DFT results

CrHfN2 (I41/amd, no. 141) by r2SCAN → largest site-resolved magnetic moment 2.61 μB, saturation magnetic polarisation Js 0.79 T, spin polarization ratio at the Fermi energy (absolute value) 20 %, ferromagnetic stabilization energy relative to the lowest competing magnetic order 67 meV per magnetic atom